DFT results

Task: estimate the r²SCAN result for a Zn atom (bonded to 4 O; to 5 O without the defect; 2.51 Å from the defect) at an O vacancy (charge +2; the missing O was bonded to 2 In, 1 Ga and 1 Zn; nearest metals In at 2.3 Å, In at 2.3 Å, Zn at 2.5 Å, Ga at 2.9 Å and In at 3.3 Å) in amorphous 5:1:3 indium-gallium-zinc oxide (remark: not checked against measurements; a learned potential made the glass; the structure isn't a minimum in HSE06; includes a lasting rearrangement of the glass; without the cell's charged background, about 0.2 eV higher per unit of positive charge; with the core hole its sign may differ).
Answer: Zn 1s XPS binding energy shift (initial-state approximation) referenced to the mean of all Zn sites in the defect-free film 0.42 eV and initial-state ΔBE(Zn 1s) vs. the same atom without the defect 0.39 eV

Q: What does r²SCAN give for a Zn atom (bonded to 5 O; 3.42 Å from the defect) at an O vacancy holding one H (charge -1; as H on metal; the missing O was bonded to 1 In, 1 Ga and 2 Zn; nearest metals In at 1.9 Å, Ga at 1.9 Å, Zn at 2.4 Å, Zn at 2.4 Å and Zn at 3.4 Å) in amorphous 2:1:3 indium-gallium-zinc oxide (remark: not checked against measurements; a learned potential made the glass; it may ionize in a larger cell; metals trap two of the electrons, and in HSE06 such forms are almost never as stable as charge +1; without the cell's charged background, about 0.2 eV higher per unit of positive charge; with the core hole its sign may differ)?
A: The Zn 1s XPS binding energy shift (initial-state approximation) referenced to the mean of all Zn sites in the defect-free film is 0.01 eV and the initial-state ΔBE(Zn 1s) vs. the same atom without the defect is -0.08 eV.

Task: estimate the r²SCAN result for a Zn atom (bonded to 4 O; 3.35 Å from the defect) (the higher in shift of 2 such) at an O vacancy holding one H (charge +1; as H on metal; the missing O was bonded to 4 Zn; nearest metals Zn at 1.7 Å, Zn at 2.0 Å, Zn at 2.4 Å, Zn at 2.6 Å and Zn at 3.4 Å) in In-Zn-O in the amorphous phase (In:Zn at. ratio 1:3) (remark: not checked against measurements; a learned potential made the glass; includes a lasting rearrangement of the glass; without the cell's charged background, about 0.2 eV higher per unit of positive charge; with the core hole its sign may differ).
Answer: Zn 1s XPS binding energy shift (initial-state approximation) referenced to the mean of all Zn sites in the defect-free film 0.13 eV and initial-state ΔBE(Zn 1s) vs. the same atom without the defect 0.16 eV

Q: What does r²SCAN give for a Zn atom (bonded to 4 O; 3.52 Å from the defect) at an O vacancy holding one H (charge +1; as H on metal; the missing O was bonded to 2 Ga and 1 Zn; nearest metals Ga at 1.8 Å, Ga at 2.1 Å, Ga at 3.2 Å, Zn at 3.4 Å and Zn at 3.4 Å) in amorphous In-Ga-Zn oxide (In:Ga:Zn = 1:1:2) (remark: not checked against measurements; a learned potential made the glass; includes a lasting rearrangement of the glass; without the cell's charged background, about 0.2 eV higher per unit of positive charge; with the core hole its sign may differ)?
A: The Zn 1s XPS binding energy shift (initial-state approximation) referenced to the mean of all Zn sites in the defect-free film is -0.55 eV and the initial-state ΔBE(Zn 1s) vs. the same atom without the defect is -0.03 eV.

Task: estimate the r²SCAN result for a Zn atom (bonded to 4 O; 3.68 Å from the defect) at interstitial H (charge -1; as a hydroxyl; nearest metals Zn at 2.3 Å, Zn at 2.4 Å, Zn at 2.5 Å, In at 2.8 Å and Zn at 3.0 Å) in In-Zn-O in the amorphous phase (In:Zn at. ratio 1:2) (remark: not checked against measurements; a learned potential made the glass; metals trap two of the electrons, and in HSE06 such forms are almost never as stable as charge +1; without the cell's charged background, about 0.2 eV higher per unit of positive charge; with the core hole its sign may differ).
Answer: Zn 1s XPS binding energy shift (initial-state approximation) referenced to the mean of all Zn sites in the defect-free film 0.02 eV and initial-state ΔBE(Zn 1s) vs. the same atom without the defect 0.02 eV

Q: What does r²SCAN give for a Zn atom (bonded to 4 O; 2.29 Å from the defect) at interstitial H (charge -1; as a hydroxyl; nearest metals Zn at 2.3 Å, Zn at 2.5 Å, In at 2.6 Å, In at 2.6 Å and Ga at 3.0 Å) in melt-quenched amorphous InGaZnO4 (quench rate 3 K/ps) (remark: not checked against measurements; a learned potential made the glass; it may ionize in a larger cell; metals trap two of the electrons, and in HSE06 such forms are almost never as stable as charge +1; without the cell's charged background, about 0.2 eV higher per unit of positive charge; with the core hole its sign may differ)?
A: The Zn 1s XPS binding energy shift (initial-state approximation) referenced to the mean of all Zn sites in the defect-free film is 0.11 eV and the initial-state ΔBE(Zn 1s) vs. the same atom without the defect is 0.14 eV.

Task: estimate the r²SCAN result for a Zn atom (bonded to 4 O; 3.43 Å from the defect) at an O vacancy (charge 0; the missing O was bonded to 1 In and 3 Zn; nearest metals In at 1.2 Å, Zn at 2.0 Å, Zn at 2.4 Å, Zn at 2.8 Å and Zn at 3.3 Å) in amorphous 3:1:1 indium-gallium-zinc oxide (remark: not checked against measurements; a learned potential made the glass; with the core hole its sign may differ).
Answer: Zn 1s XPS binding energy shift (initial-state approximation) referenced to the mean of all Zn sites in the defect-free film 0.39 eV and initial-state ΔBE(Zn 1s) vs. the same atom without the defect 0.49 eV

Q: What does r²SCAN give for a Zn atom (bonded to 4 O; 3.28 Å from the defect) at interstitial H (charge -1; as H on metal; nearest metals Ga at 1.6 Å, Ga at 2.4 Å, Zn at 2.4 Å, Zn at 2.9 Å and In at 3.2 Å) in amorphous 5:1:6 indium-gallium-zinc oxide (remark: not checked against measurements; a learned potential made the glass; usually not the lowest form at this charge; without the cell's charged background, about 0.2 eV higher per unit of positive charge; with the core hole its sign may differ)?
A: The Zn 1s XPS binding energy shift (initial-state approximation) referenced to the mean of all Zn sites in the defect-free film is 0.10 eV and the initial-state ΔBE(Zn 1s) vs. the same atom without the defect is 0.03 eV.

Task: estimate the r²SCAN result for a Zn atom (bonded to 4 O; to 5 O without the defect; 2.02 Å from the defect) at an O vacancy (charge +2; the missing O was bonded to 1 Ga and 3 Zn; nearest metals Ga at 1.8 Å, Zn at 2.0 Å, Zn at 2.2 Å, Zn at 2.7 Å and In at 3.6 Å) in amorphous 2:1:2 indium-gallium-zinc oxide (remark: not checked against measurements; a learned potential made the glass; without the cell's charged background, about 0.2 eV higher per unit of positive charge; with the core hole its sign may differ).
Answer: Zn 1s XPS binding energy shift (initial-state approximation) referenced to the mean of all Zn sites in the defect-free film -0.22 eV and initial-state ΔBE(Zn 1s) vs. the same atom without the defect 0.14 eV

Task: estimate the r²SCAN result for a Zn atom (bonded to 4 O; 3.05 Å from the defect) at an O vacancy holding one H (charge -1; as H on metal; the missing O was bonded to 2 In and 2 Zn; nearest metals In at 1.3 Å, In at 1.7 Å, In at 2.8 Å, Zn at 3.8 Å and Ga at 3.8 Å) in amorphous 3:1:2 indium-gallium-zinc oxide (remark: not checked against measurements; a learned potential made the glass; metals trap two of the electrons, and in HSE06 such forms are almost never as stable as charge +1; without the cell's charged background, about 0.2 eV higher per unit of positive charge; with the core hole its sign may differ).
Answer: Zn 1s XPS binding energy shift (initial-state approximation) referenced to the mean of all Zn sites in the defect-free film -0.26 eV and initial-state ΔBE(Zn 1s) vs. the same atom without the defect -0.02 eV

Q: What does r²SCAN give for a Zn atom (bonded to 4 O; 3.09 Å from the defect) at an O vacancy (charge +2; the missing O was bonded to 2 In and 1 Zn; nearest metals Zn at 2.0 Å, In at 2.4 Å, In at 2.6 Å, In at 3.1 Å and Zn at 3.1 Å) in amorphous 4:2:3 indium-gallium-zinc oxide (remark: not checked against measurements; a learned potential made the glass; without the cell's charged background, about 0.2 eV higher per unit of positive charge; with the core hole its sign may differ)?
A: The Zn 1s XPS binding energy shift (initial-state approximation) referenced to the mean of all Zn sites in the defect-free film is -0.03 eV and the initial-state ΔBE(Zn 1s) vs. the same atom without the defect is 0.29 eV.

Q: What does r²SCAN give for a Zn atom (bonded to 5 O; to 4 O without the defect; 4.00 Å from the defect) at an O vacancy holding one H (charge -1; as H on metal; the missing O was bonded to 2 In and 2 Ga; nearest metals In at 2.0 Å, In at 2.3 Å, Ga at 2.3 Å, Ga at 2.3 Å and In at 2.9 Å) in amorphous 3:2:1 indium-gallium-zinc oxide (remark: not checked against measurements; a learned potential made the glass; it may ionize in a larger cell; metals trap two of the electrons, and in HSE06 such forms are almost never as stable as charge +1; without the cell's charged background, about 0.2 eV higher per unit of positive charge; with the core hole its sign may differ)?
A: The Zn 1s XPS binding energy shift (initial-state approximation) referenced to the mean of all Zn sites in the defect-free film is 0.12 eV and the initial-state ΔBE(Zn 1s) vs. the same atom without the defect is -0.24 eV.

Task: estimate the r²SCAN result for a Zn atom (bonded to 4 O; to 5 O without the defect; 2.58 Å from the defect) at interstitial H (charge -1; as a hydroxyl; nearest metals Zn at 2.3 Å, Zn at 2.3 Å, Zn at 2.6 Å, Zn at 2.7 Å and Zn at 2.9 Å) in In-Zn-O in the amorphous phase (In:Zn at. ratio 1:5) (remark: not checked against measurements; a learned potential made the glass; it may ionize in a larger cell; metals trap two of the electrons, and in HSE06 such forms are almost never as stable as charge +1; without the cell's charged background, about 0.2 eV higher per unit of positive charge; with the core hole its sign may differ).
Answer: Zn 1s XPS binding energy shift (initial-state approximation) referenced to the mean of all Zn sites in the defect-free film -0.45 eV and initial-state ΔBE(Zn 1s) vs. the same atom without the defect -0.26 eV

Task: estimate the r²SCAN result for a Zn atom (bonded to 4 O; 3.89 Å from the defect) at interstitial H (charge -1; as a hydroxyl; nearest metals In at 2.6 Å, In at 2.7 Å, In at 2.7 Å, Zn at 2.9 Å and Zn at 3.1 Å) in In-Zn-O in the amorphous phase (In:Zn at. ratio 1:1) (remark: not checked against measurements; a learned potential made the glass; metals trap two of the electrons, and in HSE06 such forms are almost never as stable as charge +1; includes a lasting rearrangement of the glass; without the cell's charged background, about 0.2 eV higher per unit of positive charge; with the core hole its sign may differ).
Answer: Zn 1s XPS binding energy shift (initial-state approximation) referenced to the mean of all Zn sites in the defect-free film 0.03 eV and initial-state ΔBE(Zn 1s) vs. the same atom without the defect 0.21 eV

Q: What does r²SCAN give for a Zn atom (bonded to 4 O; 2.42 Å from the defect) at interstitial H (charge -1; as a hydroxyl; nearest metals Zn at 2.4 Å, Ga at 2.4 Å, Zn at 2.4 Å, Zn at 2.7 Å and Zn at 2.7 Å) in Ga-Zn-O in the amorphous phase (Ga:Zn at. ratio 1:2) (remark: not checked against measurements; a learned potential made the glass; metals trap two of the electrons, and in HSE06 such forms are almost never as stable as charge +1; without the cell's charged background, about 0.2 eV higher per unit of positive charge; with the core hole its sign may differ)?
A: The Zn 1s XPS binding energy shift (initial-state approximation) referenced to the mean of all Zn sites in the defect-free film is 0.10 eV and the initial-state ΔBE(Zn 1s) vs. the same atom without the defect is 0.09 eV.

Q: What does r²SCAN give for a Zn atom (bonded to 4 O; 3.37 Å from the defect) at an O vacancy holding one H (charge +1; as H on metal; the missing O was bonded to 3 Ga; nearest metals Ga at 1.7 Å, Ga at 2.7 Å, Zn at 3.2 Å, Ga at 3.3 Å and Zn at 3.5 Å) in amorphous 1:2:1 indium-gallium-zinc oxide (remark: not checked against measurements; a learned potential made the glass; without the cell's charged background, about 0.2 eV higher per unit of positive charge; with the core hole its sign may differ)?
A: The Zn 1s XPS binding energy shift (initial-state approximation) referenced to the mean of all Zn sites in the defect-free film is 0.54 eV and the initial-state ΔBE(Zn 1s) vs. the same atom without the defect is 0.38 eV.